DFT results

compound  symmetry  case  method  result  measured
MgTiN2  P2/c  temperature: 300  DFT (r2SCAN)  lattice thermal conductivity along c at 300 K by the Boltzmann equation in r2SCAN 6.92 W/(m K)  -
ZnMg4Se5  P21, no. 4  temperature: 300  DFT (r2SCAN)  lattice thermal conductivity along c at 300 K by the Boltzmann equation in r2SCAN 11.81 W/(m K)  -
Zn2CdMgS4  I-4, no. 82  temperature: 300  r2SCAN+rVV10  lattice thermal conductivity along c at 300 K by the Boltzmann equation in r2SCAN 8.99 W/(m K)  -
AlCdSbTe  Pmn21, no. 31  temperature: 300  r2SCAN+rVV10  lattice thermal conductivity along c at 300 K by the Boltzmann equation in r2SCAN 5.10 W/(m K)  -
AlZn2AgSe4  I-4, no. 82  temperature: 300  r2SCAN+rVV10  lattice thermal conductivity along c at 300 K by the Boltzmann equation in r2SCAN 2.45 W/(m K)  -
ScGeTe4  P-1  temperature: 300  r2SCAN+D4  lattice thermal conductivity along c at 300 K by the Boltzmann equation in r2SCAN 0.65 W/(m K)  -
MgZrO3  R-3  temperature: 300  DFT (r2SCAN)  lattice thermal conductivity along c at 300 K by the Boltzmann equation in r2SCAN 9.26 W/(m K)  -
α-AlF3  R-3c, no. 167  temperature: 300, grain: 20  DFT (r2SCAN)  lattice thermal conductivity along c at 300 K by the Boltzmann equation in r2SCAN 25.51 W/(m K)  AlF3 (phase not stated): thermal conductivity = 0.31 W/(m K) (cross-plane, 0.194-0.544 um film on sapphire)
Zn2HgMg2Se5  C2, no. 5  temperature: 300  DFT (r2SCAN)  lattice thermal conductivity along c at 300 K by the Boltzmann equation in r2SCAN 2.52 W/(m K)  -
ZnCd2Te2Se  P3m1, no. 156  temperature: 300  r2SCAN+rVV10  lattice thermal conductivity along c at 300 K by the Boltzmann equation in r2SCAN 3.35 W/(m K)  -
AlIn3P4  I-42m, no. 121  temperature: 300  r2SCAN+rVV10  lattice thermal conductivity along c at 300 K by the Boltzmann equation in r2SCAN 33.11 W/(m K)  -
ZnMg3S4  Pmn21, no. 31  temperature: 300  DFT (r2SCAN)  lattice thermal conductivity along c at 300 K by the Boltzmann equation in r2SCAN 14.75 W/(m K)  -
CdCu2SiTeSe3  Cm, no. 8  temperature: 300, grain: 1  r2SCAN+rVV10  lattice thermal conductivity along c at 300 K by the Boltzmann equation in r2SCAN 3.10 W/(m K)  -
Zr3GeO8  I-42m  temperature: 300, grain: 1  DFT (r2SCAN)  lattice thermal conductivity along c at 300 K by the Boltzmann equation in r2SCAN 3.95 W/(m K)  -
ZnBe2Te3  Imm2  temperature: 300  r2SCAN+rVV10  lattice thermal conductivity along c at 300 K by the Boltzmann equation in r2SCAN 19.99 W/(m K)  -
Ga8O18B4  Cm, no. 8  temperature: 300, grain: 1  DFT (r2SCAN)  lattice thermal conductivity along c at 300 K by the Boltzmann equation in r2SCAN 4.37 W/(m K)  -
ZnMgS2  Pna21, no. 33  temperature: 300  r2SCAN+rVV10  lattice thermal conductivity along c at 300 K by the Boltzmann equation in r2SCAN 13.57 W/(m K)  -
Zn2HgTe3  Imm2, no. 44  temperature: 300  DFT (r2SCAN)  lattice thermal conductivity along c at 300 K by the Boltzmann equation in r2SCAN 2.09 W/(m K)  -
PdNdCl  P-3m1, no. 164  temperature: 300  r2SCAN+rVV10  lattice thermal conductivity along c at 300 K by the Boltzmann equation in r2SCAN 0.53 W/(m K)  -
ZnCu2SiTe2S2  Fmm2, no. 42  temperature: 300  DFT (r2SCAN)  lattice thermal conductivity along c at 300 K by the Boltzmann equation in r2SCAN 4.33 W/(m K)  -
Mg2Pt3O8  P63mc  temperature: 300  DFT (r2SCAN)  lattice thermal conductivity along c at 300 K by the Boltzmann equation in r2SCAN 7.77 W/(m K)  -
Cu2ZnSiSe2S2  C2  temperature: 300  DFT (r2SCAN)  lattice thermal conductivity along c at 300 K by the Boltzmann equation in r2SCAN 5.24 W/(m K)  -
AlZnSbTe  Pmn21, no. 31  temperature: 300  r2SCAN+rVV10  lattice thermal conductivity along c at 300 K by the Boltzmann equation in r2SCAN 14.79 W/(m K)  -
Ti2Rb2O5  C2/m, no. 12  temperature: 300  DFT (r2SCAN)  lattice thermal conductivity along c at 300 K by the Boltzmann equation in r2SCAN 1.19 W/(m K)  -
ScSmSe3  Pnma, no. 62  temperature: 300, grain: 50  DFT (r2SCAN)  lattice thermal conductivity along c at 300 K by the Boltzmann equation in r2SCAN 1.32 W/(m K); share of the lattice thermal conductivity in r2SCAN at 300 K that is left in grains of 50 nm 74.5 %  -
MgGa2GeN4  Pmn21  temperature: 300, grain: 20  DFT (r2SCAN)  lattice thermal conductivity along c at 300 K by the Boltzmann equation in r2SCAN 97.11 W/(m K)  -
ScAsS  Pnma, no. 62  temperature: 300  DFT (r2SCAN)  lattice thermal conductivity along c at 300 K by the Boltzmann equation in r2SCAN 1.95 W/(m K)  -
Sm2Sn2O7  Fd-3m  temperature: 300  DFT (r2SCAN)  lattice thermal conductivity along c at 300 K by the Boltzmann equation in r2SCAN 5.08 W/(m K)  -
BaSe2S  P21  temperature: 300  DFT (r2SCAN)  lattice thermal conductivity along c at 300 K by the Boltzmann equation in r2SCAN 1.21 W/(m K)  -
GaSiO3  P-31m, no. 162  temperature: 300, grain: 50  DFT (r2SCAN)  lattice thermal conductivity along c at 300 K by the Boltzmann equation in r2SCAN 29.66 W/(m K)  -
GaCdCuS3  C2221, no. 20  temperature: 300  DFT (r2SCAN)  lattice thermal conductivity along c at 300 K by the Boltzmann equation in r2SCAN 6.16 W/(m K); rise in the lattice thermal conductivity in r2SCAN at 300 K with one isotope of each element 1.41 %  -
Tb2SeS2  Pnma, no. 62  temperature: 300  DFT (r2SCAN)  lattice thermal conductivity along c at 300 K by the Boltzmann equation in r2SCAN 2.74 W/(m K)  -